Formula  Case  Functional  Remark  Total energy minus that of the AbA BcB stacking sequence [meV per unit cell]
bilayer of H-WSTe (Te-W-S from the bottom) on H-WSTe (S-W-Te from the bottom) midway between AbA BcB and AbA CaC stacking  sites labeled bottom to top, uppercase for anions and lowercase for cations  rev-vdW-DF2 in Quantum ESPRESSO on VASP's geometries  not checked against measurements; sensitive to the choice of valence shells  12.42